First-principles data

According to optB86b-vdW, P at the As position (PAs) in ScAsTe [P4/nmm] (1 out of 8) (remark: doubtful: it includes the strain energy of another functional's geometry) has an energy of substitution of 0.09 eV.
At the PBEsol level, Ag3Cu7 (110) [P4/mmm] (4.0 Å slab) (remark: doubtful) shows a D(E) averaged from about 0.2 eV below to about 0.2 eV above E_F of 0.280 states/eV per atom.
According to HSE06, TaPt (001) [Pmma] (9.9 Å slab) (remark: doubtful: it includes the strain energy of another functional's geometry) has a surface energy of 2.50 J/m^2.
At the HSE06 level, the (100) surface of Pb4SnSe2Te3 [I4mm] (6.7 Å film) shows a theoretical minimum direct energy gap of 0.953 eV.
At the PET-OMAD-S (machine-learned potential) level, Mg4Zr4Cu3AgIn4 [P-43m] shows a heat of formation of -0.14 eV/atom.
At the PBEsol level, Ag2PdCoF6 (110) [P-1] (6.4 Å slab) (remark: doubtful: the gap is so narrow that the bands may be crossed or inverted) shows a theoretical VBM–CBM gap of 0.09 eV.
At the r2SCAN+D3(BJ)-ATM level, the neutral Fr self-interstitial (Fr_{i}) in Fr2LuAgBr6 [Fm-3m] (30-atom simulation cell) shows a theoretical largest energy gap near the Fermi level of 2.741 eV and a theoretical occupied-unoccupied gap of 0.000 eV.
According to HSE06, CdZn2S2Se [Cm] has a theoretical largest energy gap near the Fermi level of 2.331 eV and a theoretical occupied-unoccupied gap of 2.331 eV.
According to PBEsol, W at the Nb position (WNb) in LiSc2NbO6 [R3] (1 out of 4) has a total magnetic moment per cell of 1 μ_B.
At the LDA level, Mg2HfO4 (100) [C2/m] (5.3 Å slab) shows a theoretical minimum direct energy gap of 4.259 eV.
According to r²SCAN, Ti2Ni5Pd [I4/mmm] has a volume per atom of 12.0 Å^3/atom.
According to PET-OMat-S (machine-learned potential), the neutral Mg self-interstitial (Mg_{i}) in ordered Mg0.5Cd0.5In2O4 [R3m] (relative to the pure elements, supercell of 28 atoms) has a defect formation energy of -0.17 eV.
At the LDA level, Br substituting for S (site 3 of 7) in TaW3S7Te [P1] (1 in 14) shows a D(E) averaged from about 0.4 eV below to about 0.4 eV above E_F of 0.197 states/eV per atom.
At the MS-B86bl level, the neutral O interstitial (O_{i}) in MgNiZn11 [P-1] (26-atom simulation cell) shows a D(E) averaged from about 0.4 eV below to about 0.4 eV above E_F of 0.279 states/eV per atom.
At the r²SCAN level, Cd3Hg3SeTe5 [P3m1] shows a unit-cell parameter a of 4.595 Å and a cell length c of 22.62 Å.
In experiments on undoped ZnS (zinc blende, F-43m), the band gap is 3.68 eV (direct, bulk). At the HSE06 level, Se substituting for Zn (site 1 of 8) in ZnS [P3m1] (1 in 24) shows a theoretical largest energy gap near the Fermi level of 2.251 eV and a theoretical occupied-unoccupied gap of 2.251 eV.